DFT results

vdW-DF2 gives Ni3Sn2Sb (space group Cmcm) (remark: doubtful: it includes the strain energy of another functional's geometry) a ΔH_f of 0.12 eV per atom.